Simulation summary

Task: estimate the SevenNet-l3i5 (machine-learned potential) result for SnPbIn2Li4 in R-3m, rhombohedral (remark: without LO-TO splitting).
Answer: highest-frequency Γ mode without LO–TO splitting 245 cm-1

Task: estimate the HSE03 result for an atomically thin sheet of SnSe (both in-plane lattice constants changed by -2%) (remark: doubtful: the k-points may have missed a band edge, or a crossing of bands).
Answer: theoretical minimum direct band gap 0.991 eV

Q: What does DFT (PBE) give for Pt6FeMn in P4/mmm, tetragonal?
A: The V/N is 15.0 Å³ per atom.

Q: What does PBE+D4 give for AuCsBr2Cl in Cm, monoclinic (under 1 GPa) (remark: doubtful: the gap is so narrow that the bands may be crossed or inverted)?
A: The theoretical bandgap is 0.08 eV.

Q: What does DFT (PBEsol) give for LuF3 in P-3c1, trigonal?
A: The V/N is 10.5 Å³ per atom.

Task: estimate the DFT (PBE) result for SnCuAg in I4/mmm, tetragonal (-2.4% [110] uniaxial strain).
Answer: V/N 18.9 Å³ per atom

Task: estimate the vdW-DF-C09 result for TiNbGe2 in Cmmm, orthorhombic.
Answer: V/N 16.3 Å³ per atom

Task: estimate the r2SCAN+D4 result for Ag2Hg2Cl3Br in Pmm2.
Answer: electronic DOS in a window of about ±0.2 eV centered on the Fermi energy 0.125 states/eV per atom